1. PtHgSeTe in P4/mmm: PET-OMAD-S (machine-learned potential) softest optical mode frequency at q = 0 (negative if unstable) 23.20 cm⁻¹